First-principles data

bare TiN(100), MoCl5 adsorbed on a full inhibitor layer of phenol (bound by phenol → C6H5O* + ½ H2; 5.6 per nm²), less one molecule per cell,, 1.78 nm² cell
functional: transition-state theory on optB88-vdW//r2SCAN+rVV10
remark: not checked against measurements; each molecule is taken to wait as the bound ion; its electronic state is in doubt; the adsorbed precursor has a lower state, perhaps behind a barrier; the adsorbed precursor is ionized, so this holds only at about one per cell; with estimated vibrations
Ea(molecular desorption, 400 °C) in the Arrhenius rate law: 1.75 eV
log10(k_des/s⁻¹) for molecular desorption at 250 °C: -0.1
log10(k_des/s⁻¹) for molecular desorption at 400 °C: 3.7
log10(k_des/s⁻¹) for molecular desorption at 550 °C: 6.1

bare W(110) slab, tricarbonyl(cycloheptatriene)molybdenum adsorbed on a full inhibitor layer of butanal (bound by butanal → C4H7O* + ½ H2; 4.0 per nm²), 10 Pa gas pressure, 1.48 nm² cell
functional: transition-state theory on r2SCAN+rVV10
remark: not checked against measurements; with estimated vibrations
log10(θ) at adsorption-desorption equilibrium for the intact molecule, 250 °C, reactions ignored: -9.4

OH-terminated amorphous HfO2 (6.7 OH nm⁻²), tetrakis(dimethylamido)hafnium adsorbed on a full inhibitor layer of (dimethylamino)dimethyl(3,3,3-trifluoropropyl)silane (bound by SiMe2(C2H4CF3)(NMe2) + H* → SiC5H10F3* + C2H7N; 1.7 per nm²), less one molecule per cell,, simulation cell cross-section 1.19 nm²
functional: transition-state theory on r2SCAN+rVV10
remark: not checked against measurements; one patch of a glass that a learned potential made; with estimated vibrations
Ea(molecular desorption, 250 °C) in the Arrhenius rate law: 1.24 eV
log10(A_des / s⁻¹) for molecular desorption at 250 °C: 19.1
log10(k_des/s⁻¹) for molecular desorption at 150 °C: 4.2
log10(k_des/s⁻¹) for molecular desorption at 250 °C: 7.1
log10(k_des/s⁻¹) for molecular desorption at 350 °C: 9.0

α-cristobalite SiO2(101) with 4.9 Si-H per nm², reaction Mo(CO)6 → Mo(CO)5* + CO, 1.63 nm² cell, gas at 10 Pa
functional: transition-state theory on optB88-vdW//r2SCAN+rVV10
remark: r2SCAN+rVV10 missed its lab check on sticking probabilities; a lower path may exist; the saddle may be that of another motion
log10 of the net rate per site in s⁻¹ at 150 °C, ignoring competing reactions: -12.2
log10 of the net rate per site in s⁻¹ at 250 °C, ignoring competing reactions: -9.7
log10 of the net rate per site in s⁻¹ at 350 °C, ignoring competing reactions: -8.0
log10 of the net rate per site in s⁻¹ at 450 °C, ignoring competing reactions: -6.7